Crystal & Symmetry & Functional & Result \\
\hline
Li3NpBr8 & C2/m & r2SCAN+rVV10 & electron mass within layers 4.7 m_e; electron density of states mass 7.0 m_e; effective density of conduction states at 300 K 4.7e+20 per cm³; distance to the next conduction band of its spin 0.00 eV; distance to the conduction bottom of the other spin 0.01 eV; hole mass 5.0 m_e \\
α-MoCl$_2$ & - & r2SCAN+U+rVV10 & electron mass within layers 20 m_e; electron density of states mass 26 m_e; effective density of conduction states at 300 K 3.3e+21 per cm³; distance to the next conduction band 0.00 eV; hole mass 7.9 m_e; hole mass within layers 10 m_e \\
WO2IBr & Cc & r2SCAN+rVV10 & electron mass within layers 0.30 m_e; electron density of states mass 1.4 m_e; effective density of conduction states at 300 K 3.9e+19 per cm³; distance to the next conduction band 0.31 eV; hole mass 1.1 m_e; hole mass within layers 1.0 m_e \\
CrIrCl$_6$ & C2 & r2SCAN+U+rVV10 & electron mass within layers 8.3 m_e; electron density of states mass 5.9 m_e; effective density of conduction states at 300 K 3.6e+20 per cm³; distance to the next conduction band of its spin 0.03 eV; distance to the conduction bottom of the other spin 0.73 eV; hole mass 3.1 m_e \\
GdSI & Pmmn & r2SCAN+rVV10 & electron mass within layers 4.3 m_e; electron density of states mass 8.4 m_e; effective density of conduction states at 300 K 6.1e+20 per cm³; distance to the next conduction band of its spin 0.00 eV; hole mass 1.1 m_e; hole mass within layers 1.4 m_e \\
CaMn$_5$Br$_{12}$ & C2/m & r2SCAN+U+rVV10 & electron mass within layers 1.1 m_e; electron density of states mass 3.7 m_e; effective density of conduction states at 300 K 1.8e+20 per cm³; distance to the next conduction band of its spin 0.00 eV; distance to the conduction bottom of the other spin 0.12 eV; hole mass 2.7 m_e \\
YTeO$_3$(NO$_3$) & Cmce & r2SCAN+rVV10 & electron mass within layers 9.2 m_e; electron density of states mass 7.6 m_e; effective density of conduction states at 300 K 5.2e+20 per cm³; distance to the next conduction band 0.00 eV; hole mass 3.7 m_e; hole mass within layers 3.1 m_e \\
CrTa$_2$S$_6$ & C2/m & r2SCAN+rVV10 & electron mass within layers 0.83 m_e; electron density of states mass 3.7 m_e; effective density of conduction states at 300 K 1.8e+20 per cm³; distance to the next conduction band of its spin 0.25 eV; hole mass 0.38 m_e; hole mass within layers 0.26 m_e \\
Ba(NH3)2(BH4)2 & Pnc2 & r2SCAN+rVV10 & electron mass within layers 0.64 m_e; electron density of states mass 0.63 m_e; effective density of conduction states at 300 K 1.3e+19 per cm³; distance to the next conduction band 0.37 eV; hole mass 2.4 m_e; hole mass within layers 3.3 m_e \\
Ca(NH$_3$BH$_3$)$_2$(BH$_4$)$_2$ & Aea2 & r2SCAN+rVV10 & electron mass within layers 0.86 m_e; electron density of states mass 2.5 m_e; effective density of conduction states at 300 K 9.9e+19 per cm³; distance to the next conduction band 0.00 eV; hole mass 3.6 m_e; hole mass within layers 3.2 m_e \\
C$_{13}$H$_9$ClCu$_2$N$_4$ & P$\bar{1}$ & r2SCAN+rVV10 & electron mass within layers 1.5 m_e; electron density of states mass 2.0 m_e; effective density of conduction states at 300 K 7.1e+19 per cm³; distance to the next conduction band 0.13 eV; hole mass 21 m_e; hole mass within layers 16 m_e \\
CuMoTeO$_6$ & P2$_1$2$_1$2 & r2SCAN+rVV10 & electron mass within layers 4.7 m_e; electron density of states mass 7.2 m_e; effective density of conduction states at 300 K 4.9e+20 per cm³; distance to the next conduction band of its spin 0.00 eV; distance to the conduction bottom of the other spin 1.14 eV; hole mass 5.2 m_e \\
Bi$_4$In$_9$Ga$_3$S$_{24}$ & Pm & r2SCAN+rVV10 & electron mass within layers 0.40 m_e; electron density of states mass 0.72 m_e; effective density of conduction states at 300 K 1.5e+19 per cm³; distance to the next conduction band 0.03 eV; hole mass 2.3 m_e; hole mass within layers 2.4 m_e \\
PtSe2F & P-1 & r2SCAN+rVV10 & electron mass within layers 0.32 m_e; electron density of states mass 0.55 m_e; effective density of conduction states at 300 K 1e+19 per cm³; distance to the next conduction band 1.32 eV; hole mass 0.56 m_e; hole mass within layers 0.45 m_e \\
C$_{20}$H$_{12}$Cd$_3$N$_{14}$S$_6$ & P$\bar{1}$ & r2SCAN+rVV10 & electron mass within layers 21 m_e; electron density of states mass 12 m_e; effective density of conduction states at 300 K 1e+21 per cm³; distance to the next conduction band 0.06 eV; hole mass 15 m_e; hole mass within layers 12 m_e \\
C$_2$H$_9$BKN & P2$_1$/c & r2SCAN+rVV10 & electron mass within layers 0.66 m_e; electron density of states mass 0.88 m_e; effective density of conduction states at 300 K 2.1e+19 per cm³; distance to the next conduction band 0.26 eV; hole mass 8.0 m_e; hole mass within layers 5.5 m_e \\